DFT results

aqueous half-reaction [IrCl2(H2O)4]²⁺ + e⁻ ⇌ [IrCl2(H2O)4]⁺ by ωB97M-V/C-PCM//B3LYP-D4 with no outer waters and a literature proton hydration energy (remark: the same calculation in ωB97M-V/SMD missed its lab check) -> standard reduction potential vs. SHE 2.97 V
aqueous half-reaction [Fe(NH3)3(H2O)3]³⁺ + e⁻ ⇌ [Fe(NH3)3(H2O)3]²⁺ by PBE0-D3(BJ)/SMD//B3LYP-D4 with 12 explicit outer waters (remark: the method's mean absolute error on like measurements is 0.19 V) -> standard reduction potential vs. SHE 0.89 V
the aqueous half-reaction [MoF2(OH)2(H2O)2] + H⁺ + e⁻ ⇌ [MoF2(OH)(H2O)3] by ωB97M-V/SMD//B3LYP-D4 with no outer waters (remark: this method missed its lab check; the method's mean absolute error on like measurements is 0.49 V) -> standard reduction potential vs. SHE -0.18 V
aqueous half-reaction [RuF(OH)(H2O)4]²⁺ + H⁺ + e⁻ ⇌ [RuF(H2O)5]²⁺ by ωB97M-V/SMD//B3LYP-D4 with 12 explicit outer waters (remark: the method's mean absolute error on like measurements is 0.19 V) -> standard reduction potential vs. SHE 1.43 V
aqueous half-reaction [Ru(H2PO4)(H2O)5]²⁺ + e⁻ ⇌ [Ru(H2PO4)(H2O)5]⁺, ligand, in any protonation state: phosphate by PBE0-D3(BJ)/SMD//B3LYP-D4 with 12 explicit outer waters (remark: the method's mean absolute error on like measurements is 0.19 V) -> standard reduction potential vs. SHE -0.10 V
aqueous half-reaction [Mn(OH)(H2O)5]²⁺ + e⁻ ⇌ [Mn(OH)(H2O)5]⁺ by r2SCAN-D4/SMD//B3LYP-D4 with no outer waters and a literature proton hydration energy (remark: the same calculation in ωB97M-V/SMD missed its lab check; the method's mean absolute error on like measurements is 0.26 V) -> standard reduction potential vs. SHE 0.58 V
formation of [Co(OH)(H₂O)₅]⁺ by H⁺-coupled single-electron reduction of [Co(OH)₂(H₂O)₄]⁺ in water by r2SCAN-D4/SMD//B3LYP-D4 with no outer waters (remark: the same calculation in ωB97M-V/SMD missed its lab check; the method's mean absolute error on like measurements is 0.26 V) -> standard reduction potential vs. SHE 1.15 V
the aqueous half-reaction [MoOCl2(OH)2(H2O)]⁻ + e⁻ ⇌ [MoCl2(OH)4]²⁻ by r2SCAN-D4/SMD//B3LYP-D4 with 12 explicit outer waters (remark: the method's mean absolute error on like measurements is 0.30 V) -> standard reduction potential vs. SHE -0.62 V
formation of [Mo(OH)₃(H₂O)₃]⁺ by H⁺-coupled single-electron reduction of [MoO(OH)₂(H₂O)₃]⁺ in water by ωB97M-V/SMD//B3LYP-D4 with 12 explicit outer waters (remark: the method's mean absolute error on like measurements is 0.19 V) -> standard reduction potential vs. SHE 0.00 V
aqueous half-reaction [Cr(OH)3(H2O)3] + H⁺ + e⁻ ⇌ [Cr(OH)2(H2O)2] + 2 H2O by ωB97M-V/SMD//B3LYP-D4 with 12 explicit outer waters (remark: the method's mean absolute error on like measurements is 0.19 V) -> standard reduction potential vs. SHE -0.45 V
electrode reaction [Pt(OH)₃(H₂O)₃]⁺ + 2 e⁻ = [Pt(OH)₃(H₂O)]⁻ + 2 H₂O in water by ωB97M-V/SMD//B3LYP-D4 with 12 explicit outer waters (remark: the method's mean absolute error on like measurements is 0.19 V) -> standard reduction potential vs. SHE 0.55 V
aqueous half-reaction [SnCl4(OH)2]²⁻ + 2 H⁺ + 2 e⁻ ⇌ [SnCl4]²⁻ + 2 H2O by ωB97M-V/C-PCM//B3LYP-D4 with no outer waters (remark: the same calculation in ωB97M-V/SMD missed its lab check) -> standard reduction potential vs. SHE 0.36 V
half-reaction [SnCl(OH)₄(H₂O)]⁻(aq) + 2 H⁺(aq) + 2 e⁻ → [SnCl(OH)₂]⁻(aq) + 3 H₂O by PBE0-D3(BJ)/SMD//B3LYP-D4 with 12 explicit outer waters (remark: the method's mean absolute error on like measurements is 0.19 V) -> standard reduction potential vs. SHE 0.21 V
aqueous half-reaction [Cr(H2O)6]³⁺ + e⁻ ⇌ [Cr(H2O)6]²⁺ by LC-ωPBE-D3(BJ)/SMD//B3LYP-D4 with no outer waters and a literature proton hydration energy (remark: the same calculation in ωB97M-V/SMD missed its lab check; the method's mean absolute error on like measurements is 0.44 V) -> standard reduction potential vs. SHE 0.46 V
formation of [Ru(OH)₂(H₂O)₄]⁺ by H⁺-coupled single-electron reduction of [Ru(OH)₃(H₂O)₃]⁺ in water by ωB97M-V/SMD//B3LYP-D4 with 12 explicit outer waters (remark: the method's mean absolute error on like measurements is 0.19 V) -> standard reduction potential vs. SHE 1.18 V
formation of [VOCl(H₂O)₄]⁺ by H⁺-coupled single-electron reduction of [VOCl(OH)(H₂O)₃]⁺ in water by ωB97M-V/C-PCM//B3LYP-D4 with no outer waters (remark: the same calculation in ωB97M-V/SMD missed its lab check) -> standard reduction potential vs. SHE 1.68 V
aqueous half-reaction [Fe(NH3)5(H2O)]³⁺ + e⁻ ⇌ [Fe(NH3)5(H2O)]²⁺ by PBE0-D3(BJ)/SMD//B3LYP-D4 with no outer waters and a literature proton hydration energy (remark: the same calculation in ωB97M-V/SMD missed its lab check; the method's mean absolute error on like measurements is 0.38 V) -> standard reduction potential vs. SHE 1.23 V
the aqueous half-reaction [Cu(CH3S)(H2O)4]⁺ + e⁻ ⇌ [Cu(CH3S)(H2O)2] + 2 H2O, ligand, in any protonation state: methanethiolate by ωB97M-V/SMD//B3LYP-D4 with no outer waters and a literature proton hydration energy (remark: this method missed its lab check; the method's mean absolute error on like measurements is 0.49 V) -> standard reduction potential vs. SHE 0.73 V
aqueous half-reaction [CrO2F2(OH)]⁻ + H2O + 3 H⁺ + 3 e⁻ ⇌ [CrF2(OH)2(H2O)2]⁻ by LC-ωPBE-D3(BJ)/SMD//B3LYP-D4 with no outer waters (remark: the same calculation in ωB97M-V/SMD missed its lab check; the method's mean absolute error on like measurements is 0.44 V) -> standard reduction potential vs. SHE 1.51 V
aqueous half-reaction [MnCl4(H2O)2]⁻ + e⁻ ⇌ [MnCl4]²⁻ + 2 H2O by r2SCAN-D4/SMD//B3LYP-D4 with 12 explicit outer waters (remark: the method's mean absolute error on like measurements is 0.30 V) -> standard reduction potential vs. SHE 0.84 V
the aqueous half-reaction [MoOF3(OH)(H2O)]⁻ + e⁻ ⇌ [MoF3(OH)3]²⁻ by ωB97M-V/SMD//B3LYP-D4 with no outer waters and a literature proton hydration energy (remark: this method missed its lab check; the method's mean absolute error on like measurements is 0.49 V; a species may have a lower form) -> standard reduction potential vs. SHE -0.90 V
aqueous half-reaction [Ir(NH3)6]⁴⁺ + e⁻ ⇌ [Ir(NH3)6]³⁺ by LC-ωPBE-D3(BJ)/SMD//B3LYP-D4 with no outer waters and a literature proton hydration energy (remark: the same calculation in ωB97M-V/SMD missed its lab check; the method's mean absolute error on like measurements is 0.44 V) -> standard reduction potential vs. SHE 2.86 V
aqueous half-reaction [Co(OH)3(H2O)3] + e⁻ ⇌ [Co(OH)3(H2O)2]⁻ + H2O by PBE0-D3(BJ)/SMD//B3LYP-D4 with 12 explicit outer waters (remark: the method's mean absolute error on like measurements is 0.19 V) -> standard reduction potential vs. SHE 1.20 V
aqueous half-reaction [Mn(HO2)(H2O)5]²⁺ + e⁻ ⇌ [Mn(HO2)(H2O)5]⁺, ligand, in any protonation state: peroxide by ωB97M-V/SMD//B3LYP-D4 with no outer waters and a literature proton hydration energy (remark: this method missed its lab check; the method's mean absolute error on like measurements is 0.49 V; spin-contaminated) -> standard reduction potential vs. SHE 1.22 V
[MnF₂(H₂O)₄]⁺/⁰ couple in water by PBE0-D3(BJ)/SMD//B3LYP-D4 with 12 explicit outer waters (remark: the method's mean absolute error on like measurements is 0.19 V) -> standard reduction potential vs. SHE 1.05 V
the aqueous half-reaction [CrO2Cl(OH)] + 2 H2O + 3 H⁺ + 3 e⁻ ⇌ [CrCl(OH)2(H2O)3] by ωB97M-V/C-PCM//B3LYP-D4 with no outer waters (remark: the same calculation in ωB97M-V/SMD missed its lab check) -> standard reduction potential vs. SHE 1.50 V
aqueous half-reaction [Cu(C4H5NO4)(H2O)3] + e⁻ ⇌ [Cu(C4H5NO4)(H2O)]⁻ + 2 H2O, ligand, in any protonation state: iminodiacetate by ωB97M-V/C-PCM//B3LYP-D4 with no outer waters and a literature proton hydration energy (remark: the same calculation in ωB97M-V/SMD missed its lab check) -> standard reduction potential vs. SHE -0.22 V
the aqueous half-reaction [FeCl3(H2O)3] + e⁻ ⇌ [FeCl3(H2O)2]⁻ + H2O by ωB97M-V/C-PCM//B3LYP-D4 with no outer waters and a literature proton hydration energy (remark: the same calculation in ωB97M-V/SMD missed its lab check) -> standard reduction potential vs. SHE 1.20 V
aqueous half-reaction [RuO2F2(H2O)2] + 2 e⁻ ⇌ [RuF2(OH)4]²⁻ by ωB97M-V/SMD//B3LYP-D4 with 12 explicit outer waters (remark: the method's mean absolute error on like measurements is 0.19 V) -> standard reduction potential vs. SHE 1.21 V
aqueous half-reaction [Ni(OH)(H2O)5]²⁺ + H⁺ + e⁻ ⇌ [Ni(H2O)6]²⁺ by ωB97M-V/SMD//B3LYP-D4 with 12 explicit outer waters (remark: the method's mean absolute error on like measurements is 0.19 V; a ligand is largely a radical, so the oxidation state is only formal) -> standard reduction potential vs. SHE 2.68 V
the aqueous half-reaction [Cu(CH4N2O)(H2O)5]²⁺ + e⁻ ⇌ [Cu(CH4N2O)(H2O)2]⁺ + 3 H2O, ligand, in any protonation state: urea by LC-ωPBE-D3(BJ)/SMD//B3LYP-D4 with no outer waters and a literature proton hydration energy (remark: the same calculation in ωB97M-V/SMD missed its lab check; the method's mean absolute error on like measurements is 0.44 V) -> standard reduction potential vs. SHE 0.77 V
aqueous half-reaction [MoOCl(OH)3(H2O)]⁻ + H⁺ + e⁻ ⇌ [MoCl(OH)4(H2O)]⁻ by PBE0-D3(BJ)/SMD//B3LYP-D4 with no outer waters (remark: the same calculation in ωB97M-V/SMD missed its lab check; the method's mean absolute error on like measurements is 0.38 V) -> standard reduction potential vs. SHE -0.39 V